DFT results

β-Ga2O3 (#12), complex formed by a Mg atom occupying a Ga lattice site and a Hf atom occupying a Ga lattice site (Mg_Ga–Hf_Ga), most stable geometry for each charge state; r2SCAN (remark: not checked against measurements); minimum principal component of the elastic dipole tensor for q = 0 (positive = expansive) 10.8 eV; P2 (q = 0), elastic dipole tensor eigenvalue with P1 ≤ P2 ≤ P3 (positive for expansion) 12.1 eV; largest eigenvalue of the defect force-dipole tensor at charge 0 (positive when the defect expands the lattice) 12.3 eV
GaAs, complex formed by an O atom occupying an As lattice site and Ga on the As site (O_As–Ga_As), most stable geometry for each charge state; DD-r2SCAN; relaxation volume in charge state 0 -9.8 Å^3; lowest (most negative or least positive) strain derivative of the formation energy among defect orientations, (001) biaxial tension, q = 0 31 meV/%; maximum dE_f/dε over defect orientations for biaxial tensile strain in the (001) plane, charge state 0 69 meV/%; dE_f/dε for uniaxial stress ∥ [110] (ε > 0 in tension, q = 0, min. over orientations) -32 meV/%; maximum ∂E_form/∂ε over orientations, uniaxial tension along [110] with lateral relaxation, charge state 0 89 meV/%
reaction Rh(EtCp)(chd)* → Rh(chd)* + (EtCp)* on Rh(100), chd: 1,3-cyclohexadiene; harmonic transition-state theory on optB88-vdW//rev-vdW-DF2 (remark: the same calculation in rev-vdW-DF2 missed its lab check on barriers; the path may rise further; only an estimate, as no saddle converged); log10(k1/s⁻¹), forward step, T = 200 °C 10.5; log10(k1/s⁻¹), forward step, T = 300 °C 10.8; log10(k1/s⁻¹), forward step, T = 400 °C 11.1; common logarithm of the rate constant of the back reaction in s⁻¹ per site, at 300 °C and unit coverages -13.5; common logarithm of the reaction probability per molecule striking the surface from the gas at 300 °C 0.0
reaction Al(C2H5)2(hfac)* → Al(C2H5)(hfac)* + C2H5* on Al/Cu-terminated θ-CuAl2(101), hfac: hexafluoroacetylacetonate; RPBE//rev-vdW-DF2 (remark: this method puts whole depositions too far uphill); ΔE_rxn (species adsorbed separately) -0.64 eV